Simulation summary

formula & space group & system & method & result \\
\hline
rhombohedral GaB$_{4}$As$_{3}$Sb$_{2}$ & R3m & - & PET-OMat-S (machine-learned potential) & elastic stiffness coefficient c$_{11}$ 185.2 GPa; elastic stiffness coefficient c$_{12}$ 45.79 GPa; elastic stiffness coefficient c$_{13}$ 19.71 GPa; elastic stiffness coefficient c$_{33}$ 84.52 GPa; elastic stiffness coefficient c$_{44}$ -5.61 GPa \\
TaTiN2 & Pmma & on the lattice of TaMoN2 & PBEsol & total EPC strength λ 0.437; mean free path of electrons at 300 K 5.335 nm \\